DFT results

Sn4As2P (space group I-42m); r2SCAN+rVV10; CIELAB lightness L* 74; a* (CIELAB colour) 3; CIELAB yellow-blue coordinate b* -2; chroma (C*ab) 3
AlAsS3 (space group C2/m, monoclinic); r2SCAN+rVV10; E_hull 91 meV atom⁻¹; cohesive energy (E_coh) 3.83 eV atom⁻¹; density 2.84 g/cm³